DFT results

r2SCAN+rVV10 predicts that Ac2O2Te (space group I4/mmm, #139) has a bulk modulus B of 68 GPa.

r2SCAN+U gives Ni5OF8 (space group P-1) a bulk modulus B of 108 GPa.

r2SCAN+rVV10 predicts that intermetallic CsIr4Ga3 (space group P4/mmm, #123) has a bulk modulus B of 49 GPa.

r2SCAN gives Y3SiN4F (space group I4/mcm, #140) a bulk modulus B of 178 GPa.